Computed values

[r²SCAN] SnAuPt6 (#123): ħω_p (intraband, unscreened) = 5.19 eV, lowest of the three principal unscreened plasma energies = 4.73 eV, first (lowest) plasmon energy = 23.56 eV, −ε_1/ε_2 at 633 nm = 0.27, solar absorptance at zero transmittance = 33 %, T_lum (film thickness 10 nm) = 18 %
[r²SCAN] AgPt2Ti2 (#127): ħω_p (intraband, unscreened) = 3.62 eV, lowest of the three principal unscreened plasma energies = 3.41 eV, first (lowest) plasmon energy = 11.65 eV, solar absorptance at zero transmittance = 45 %, T_lum (film thickness 10 nm) = 24 %, spectral extent of optical hyperbolicity = 0.00 eV
[r²SCAN+rVV10] Sn4SbTe5 (#87): ħω_p (intraband, unscreened) = 3.94 eV, first (lowest) plasmon energy = 5.47 eV, −ε_1/ε_2 at 633 nm = 0.87, solar absorptance at zero transmittance = 27 %, T_lum (film thickness 10 nm) = 14 %, spectral extent of optical hyperbolicity = 0.00 eV
[r²SCAN] Nb10Ga3Sn3 (Fmm2): ħω_p (intraband, unscreened) = 2.87 eV, lowest of the three principal unscreened plasma energies = 2.30 eV, first (lowest) plasmon energy = 19.08 eV, solar absorptance at zero transmittance = 43 %, T_lum (film thickness 10 nm) = 21 %, spectral extent of optical hyperbolicity = 0.00 eV
[r²SCAN] Al5AuPtCa (#44): ħω_p (intraband, unscreened) = 5.15 eV, lowest of the three principal unscreened plasma energies = 4.90 eV, first (lowest) plasmon energy = 15.17 eV, solar absorptance at zero transmittance = 40 %, T_lum (film thickness 10 nm) = 18 %, spectral extent of optical hyperbolicity = 0.00 eV
[r²SCAN] PtIr2Rh (#99): ħω_p (intraband, unscreened) = 7.84 eV, lowest of the three principal unscreened plasma energies = 6.90 eV, −ε_1/ε_2 at 633 nm = 0.89, solar absorptance at zero transmittance = 18 %, T_lum (film thickness 10 nm) = 10 %, spectral extent of optical hyperbolicity = 0.00 eV
[r²SCAN] AuPtLaCa (#216): ħω_p (intraband, unscreened) = 5.18 eV, first (lowest) plasmon energy = 10.75 eV, solar absorptance at zero transmittance = 43 %, T_lum (film thickness 10 nm) = 37 %, average interband ε₂ between 800 and 2500 nm = 18
[r²SCAN] ZnPt3La2P4 (#115): ħω_p (intraband, unscreened) = 2.63 eV, lowest of the three principal unscreened plasma energies = 1.93 eV, first (lowest) plasmon energy = 16.22 eV, solar absorptance at zero transmittance = 48 %, T_lum (film thickness 10 nm) = 31 %, spectral extent of optical hyperbolicity = 0.00 eV
[r²SCAN] SnAu2Mg8 (#8): ħω_p (intraband, unscreened) = 4.79 eV, lowest of the three principal unscreened plasma energies = 4.43 eV, first (lowest) plasmon energy = 11.71 eV, −ε_1/ε_2 at 633 nm = 0.51, solar absorptance at zero transmittance = 28 %, T_lum (film thickness 10 nm) = 16 %
[r²SCAN] Al3Co (#12): ħω_p (intraband, unscreened) = 3.23 eV, lowest of the three principal unscreened plasma energies = 1.91 eV, first (lowest) plasmon energy = 17.77 eV, solar absorptance at zero transmittance = 50 %, T_lum (film thickness 10 nm) = 20 %, spectral extent of optical hyperbolicity = 0.00 eV
[r²SCAN] Sc4RuPt3 (I4/mmm): ħω_p (intraband, unscreened) = 5.20 eV, lowest of the three principal unscreened plasma energies = 4.62 eV, first (lowest) plasmon energy = 12.05 eV, −ε_1/ε_2 at 633 nm = 0.47, solar absorptance at zero transmittance = 38 %, T_lum (film thickness 10 nm) = 41 %
[r²SCAN] ZnTi2ScC (#123): ħω_p (intraband, unscreened) = 2.91 eV, lowest of the three principal unscreened plasma energies = 2.61 eV, first (lowest) plasmon energy = 15.27 eV, solar absorptance at zero transmittance = 51 %, T_lum (film thickness 10 nm) = 23 %, spectral extent of optical hyperbolicity = 0.00 eV
[r²SCAN] Ca4Ni2Ga3 (C2/m): ħω_p (intraband, unscreened) = 3.38 eV, lowest of the three principal unscreened plasma energies = 2.74 eV, first (lowest) plasmon energy = 12.02 eV, −ε_1/ε_2 at 633 nm = 0.46, solar absorptance at zero transmittance = 39 %, T_lum (film thickness 10 nm) = 37 %
[r²SCAN] U2AsN2 (#164): ħω_p (intraband, unscreened) = 1.22 eV, first (lowest) plasmon energy = 16.47 eV, solar absorptance at zero transmittance = 59 %, T_lum (film thickness 10 nm) = 28 %, spectral extent of optical hyperbolicity = 0.00 eV, average interband ε₂ between 800 and 2500 nm = 13
[r²SCAN] Zn2Au2AgY (#164): ħω_p (intraband, unscreened) = 5.88 eV, lowest of the three principal unscreened plasma energies = 5.16 eV, first (lowest) plasmon energy = 11.63 eV, −ε_1/ε_2 at 633 nm = 0.53, solar absorptance at zero transmittance = 29 %, T_lum (film thickness 10 nm) = 29 %
[r²SCAN+rVV10] 1T-MoS2: ħω_p (intraband, unscreened) = 3.44 eV, lowest of the three principal unscreened plasma energies = 2.01 eV, first (lowest) plasmon energy = 7.96 eV, −ε_1/ε_2 at 633 nm = 0.07, solar absorptance at zero transmittance = 53 %, T_lum (film thickness 10 nm) = 57 %
[r²SCAN] IrYP (#109): ħω_p (intraband, unscreened) = 3.85 eV, lowest of the three principal unscreened plasma energies = 3.02 eV, first (lowest) plasmon energy = 18.45 eV, solar absorptance at zero transmittance = 48 %, T_lum (film thickness 10 nm) = 29 %, spectral extent of optical hyperbolicity = 0.00 eV
[r²SCAN] Zr5AgSb3 (P63/mcm): ħω_p (intraband, unscreened) = 2.72 eV, lowest of the three principal unscreened plasma energies = 2.08 eV, first (lowest) plasmon energy = 17.05 eV, solar absorptance at zero transmittance = 46 %, T_lum (film thickness 10 nm) = 28 %, spectral extent of optical hyperbolicity = 0.00 eV
[r²SCAN] ZrTaV2Ge2 (P4mm): ħω_p (intraband, unscreened) = 3.29 eV, lowest of the three principal unscreened plasma energies = 2.70 eV, first (lowest) plasmon energy = 19.14 eV, solar absorptance at zero transmittance = 43 %, T_lum (film thickness 10 nm) = 21 %, spectral extent of optical hyperbolicity = 0.00 eV
[r²SCAN] Sn3PdNi2La3 (#189): ħω_p (intraband, unscreened) = 2.07 eV, lowest of the three principal unscreened plasma energies = 1.62 eV, first (lowest) plasmon energy = 13.33 eV, solar absorptance at zero transmittance = 45 %, T_lum (film thickness 10 nm) = 21 %, spectral extent of optical hyperbolicity = 0.00 eV
[r²SCAN] VTaC2 (#166): ħω_p (intraband, unscreened) = 4.55 eV, first (lowest) plasmon energy = 11.62 eV, −ε_1/ε_2 at 633 nm = 0.03, solar absorptance at zero transmittance = 42 %, T_lum (film thickness 10 nm) = 31 %, average interband ε₂ between 800 and 2500 nm = 47
[r²SCAN] TiNdGe (#129): ħω_p (intraband, unscreened) = 2.89 eV, lowest of the three principal unscreened plasma energies = 2.37 eV, first (lowest) plasmon energy = 14.82 eV, solar absorptance at zero transmittance = 54 %, T_lum (film thickness 10 nm) = 25 %, spectral extent of optical hyperbolicity = 0.00 eV
[r²SCAN] PtIr6W5 (#71): ħω_p (intraband, unscreened) = 4.06 eV, lowest of the three principal unscreened plasma energies = 3.19 eV, first (lowest) plasmon energy = 9.22 eV, −ε_1/ε_2 at 633 nm = 0.01, solar absorptance at zero transmittance = 34 %, T_lum (film thickness 10 nm) = 12 %
[r²SCAN] RhFe6Si (#123): ħω_p (intraband, unscreened) = 5.08 eV, lowest of the three principal unscreened plasma energies = 4.93 eV, first (lowest) plasmon energy = 16.75 eV, −ε_1/ε_2 at 633 nm = 0.31, solar absorptance at zero transmittance = 36 %, T_lum (film thickness 10 nm) = 21 %